Computed values

crystal & symmetry & functional & CIE L* & color coordinate a* & colour coordinate b* & colour coordinate C* (CIELAB) \\
\hline
Ca$_{2}$LaAg$_{3}$ & P4/mmm, tetragonal & r2SCAN & 79 & -4 & 7 & 8 \\
Sr2Ag3InAl4 & P-4m2 & r2SCAN & 83 & -2 & 14 & 14 \\